DFT results

orthorhombic MnIr3 (Pmm2, orthorhombic) was studied in DFT-r2SCAN, where its mean Bader basin volume (Mn) equals 9.5 Å³ and its mean Bader basin volume (Ir) equals 15.5 Å³.

Within DFT-r2SCAN, orthorhombic LaYPdAu (Amm2, orthorhombic) is found to have a mean Bader basin volume (La) of 22.6 Å³, a mean Bader basin volume (Y) of 17.2 Å³, a mean Bader basin volume (Pd) of 29.2 Å³ and a mean Bader basin volume (Au) of 30.8 Å³.

Within DFT-r2SCAN, hexagonal Zr5Pb3P (P6_3/mcm, hexagonal) is found to have a mean Bader basin volume (Zr) of 16.8 Å³, a mean Bader basin volume (Pb) of 30.7 Å³ and a mean Bader basin volume (P) of 21.1 Å³.

Within DFT-r2SCAN, orthorhombic Mg4AuSn (Pnma, orthorhombic) is found to have a mean Bader basin volume (Mg) of 7.5 Å³, a mean Bader basin volume (Au) of 47.9 Å³ and a mean Bader basin volume (Sn) of 49.1 Å³.

Within r2SCAN+rVV10, cubic CdZn3Te4 (P-43m, cubic) is found to have a mean Bader basin volume (Cd) of 23.7 Å³, a mean Bader basin volume (Zn) of 17.1 Å³ and a mean Bader basin volume (Te) of 40.6 Å³.

Within DFT-r2SCAN, rhombohedral ScCr2GeS6 (R3, rhombohedral) is found to have a mean Bader basin volume (Sc) of 10.1 Å³, a mean Bader basin volume (Cr) of 9.9 Å³, a mean Bader basin volume (Ge) of 13.0 Å³ and a mean Bader basin volume (S) of 23.8 Å³.

tetragonal Pd2SeBr2 (I4_1/amd, tetragonal) was studied in r2SCAN+rVV10, where its mean Bader basin volume (Pd) equals 23.7 Å³, its mean Bader basin volume (Se) equals 22.6 Å³ and its mean Bader basin volume (Br) equals 37.7 Å³.

Within DFT-r2SCAN, tetragonal Y2IrCu3Ge4 (P-4m2, tetragonal) is found to have a mean Bader basin volume (Y) of 15.6 Å³, a mean Bader basin volume (Ir) of 22.4 Å³, a mean Bader basin volume (Cu) of 14.5 Å³ and a mean Bader basin volume (Ge) of 18.2 Å³.